Computed values

We ran r²SCAN+rVV10//rev-vdW-DF2 on the reaction Ru(chd)(CO)3* → Ru(CO)3* + chd* on Ru(0001) precovered with 3.8 NH per nm² (1.59 nm² cell, chd: 1,3-cyclohexadiene) (remark: the same calculation in rev-vdW-DF2 missed its lab check on clean surfaces' barriers; the barrier may be too high, as the path starts above the reactants' lowest state; only an estimate, as no saddle converged) and found that its transition-state energy relative to the adsorbed reactant is 2.47 eV and its apparent activation energy relative to the gas-phase reactant is -1.32 eV.
When Si(CH3)2(OC(CH3)(CHC(CH3)(O)))* dissociation to CH3* + Si(CH3)(OC(CH3)(CHC(CH3)(O)))* on the (110) facet of molybdenum is calculated with rev-vdW-DF2 (remark: this method missed its lab check), the transition-state energy relative to the adsorbed reactant is 0.45 eV.